Computed values

formula, symmetry, system, functional, remark, result
TaAs, "Cmcm, No. 63", -, r2SCAN, -, electronic DOS in a window of about ±0.4 eV centered on the Fermi energy 0.446 states/eV per atom
W3NbSe5Te3, "Cm, No. 8", "neutral Te monovacancy (site 3 of 3), 24-atom host supercell", rVV10, doubtful: it relaxed to a cell whose proportions differ from the given one's by over 8%, electronic DOS in a window of about ±0.4 eV centered on the Fermi energy 0.408 states/eV per atom
SnAg2CaGe, "Cmcm, No. 63", -, AM05, -, electronic DOS in a window of about ±0.4 eV centered on the Fermi energy 0.353 states/eV per atom
Cr, "Im-3m, No. 229", -, LDA, -, electronic DOS in a window of about ±0.4 eV centered on the Fermi energy 0.825 states/eV per atom
inverse perovskite InSc3N, -, -, BLYP, -, electronic DOS in a window of about ±0.4 eV centered on the Fermi energy 0.476 states/eV per atom
ScTeS, "Cmcm, No. 63", "Br incorporated on the Te sublattice, 1 out of 12", HSE06, -, electronic DOS in a window of about ±0.4 eV centered on the Fermi energy 0.161 states/eV per atom
In4Ni2MgCa, "Amm2, No. 38", "Ba incorporated on the Ca sublattice, 1 out of 4", BEEF-vdW, -, electronic DOS in a window of about ±0.4 eV centered on the Fermi energy 0.428 states/eV per atom
Mn3NbTi2, "P4/mmm, No. 123", "neutral Mn-on-Ti antisite defect, 24-atom host supercell", PBEsol, doubtful, electronic DOS in a window of about ±0.4 eV centered on the Fermi energy 0.828 states/eV per atom; spin polarization near the Fermi level -24.04 %; total magnetic moment per cell 2.583 Bohr magnetons; largest atomic spin magnetic moment 1.131 Bohr magnetons
ordered Zr0.4Ti0.6N, "Immm, No. 71", "neutral B at an interstitial site, 50-atom host supercell", r²SCAN+SOC, -, electronic DOS in a window of about ±0.4 eV centered on the Fermi energy 0.384 states/eV per atom
paramelaconite (Cu4O3), -, "Be incorporated on the Cu sublattice (4-fold site), 6.25% Be-doped", HSE06, -, electronic DOS in a window of about ±0.4 eV centered on the Fermi energy 0.000 states/eV per atom; total magnetic moment per cell 7 Bohr magnetons; largest atomic spin magnetic moment 0.724 Bohr magnetons
Sn2NiSrGe, "I4mm, No. 107", "neutral Ge monovacancy, 25-atom host supercell", r²SCAN+rVV10, -, electronic DOS in a window of about ±0.4 eV centered on the Fermi energy 0.363 states/eV per atom
GaIr4Y4, "C2/m, No. 12", "neutral Y monovacancy (6-fold site), 27-atom host supercell", optB88-vdW, -, electronic DOS in a window of about ±0.4 eV centered on the Fermi energy 0.613 states/eV per atom
CuPt6Hf, "P4/mmm, No. 123", "Ni incorporated on the Cu sublattice, 1 out of 4", HSE06, -, electronic DOS in a window of about ±0.4 eV centered on the Fermi energy 0.533 states/eV per atom; spin polarization near the Fermi level -3.74 %; largest atomic spin magnetic moment 1.568 Bohr magnetons
Ga4CuNi3Ca2, "P-4m2, No. 115", "neutral Cu-on-Ni antisite defect (5-fold site), 30-atom host supercell", r²SCAN+rVV10, -, electronic DOS in a window of about ±0.4 eV centered on the Fermi energy 0.524 states/eV per atom
Mn3Ta2Ge, "R-3m, No. 166", "neutral Ge monovacancy, 24-atom host supercell", MGGAC, -, electronic DOS in a window of about ±0.4 eV centered on the Fermi energy 0.839 states/eV per atom; spin polarization near the Fermi level -9.67 %; total magnetic moment per cell 22.97 Bohr magnetons; largest atomic spin magnetic moment 2.732 Bohr magnetons
Mn2CuS4, "Fd-3m, No. 227", "N incorporated on the S sublattice, 12.5% N-doped", LDA, -, electronic DOS in a window of about ±0.4 eV centered on the Fermi energy 0.556 states/eV per atom; spin polarization near the Fermi level -23.80 %; total magnetic moment per cell 9.724 Bohr magnetons; largest atomic spin magnetic moment 2.365 Bohr magnetons
2H-NbSe2, -, -, GFN1-xTB (tight binding), -, electronic DOS in a window of about ±0.4 eV centered on the Fermi energy 1.133 states/eV per atom
TaWMo2Se8, P-6m2, -, rev-vdW-DF2, -, electronic DOS in a window of about ±0.4 eV centered on the Fermi energy 0.231 states/eV per atom
AlB2-type MgB2, "P6/mmm, No. 191", "Bi incorporated on the Mg sublattice, 1 out of 8", r²SCAN-L, -, electronic DOS in a window of about ±0.4 eV centered on the Fermi energy 0.210 states/eV per atom
Be2Ru, P63/mmc, "neutral Be vacancy (site 1 of 2), 36-atom cell", HSE06, -, electronic DOS in a window of about ±0.4 eV centered on the Fermi energy 0.501 states/eV per atom
CuMnSeTe, Cm, -, SOGGA, -, electronic DOS in a window of about ±0.4 eV centered on the Fermi energy 0.518 states/eV per atom; largest atomic spin magnetic moment 3.874 Bohr magnetons
fluorite-type In2Pt, -, "Si incorporated on the Pt sublattice, 25% Si-doped", rev-vdW-DF2, -, electronic DOS in a window of about ±0.4 eV centered on the Fermi energy 0.318 states/eV per atom
Mo3Si4, "I4/mmm, No. 139", "neutral Si monovacancy (10-fold site), 35-atom host supercell", r²SCAN+SOC, -, electronic DOS in a window of about ±0.4 eV centered on the Fermi energy 0.311 states/eV per atom
ScAg3Al2, P63/mmc, -, r²SCAN+SOC, -, electronic DOS in a window of about ±0.4 eV centered on the Fermi energy 0.409 states/eV per atom